At the optB88-vdW level, Ag substituting for Pd (13-fold site) in Pd2Bi (P-62m) (1 in 18) shows a DOS within ~0.4 eV of E<sub>F</sub> of 0.494 states/eV per atom.
According to hybrid DFT (HSE06), the (010) surface of MgPb4Se5 (C2/m) (8.4 Å film) has a calculated bandgap energy of 1.90 eV.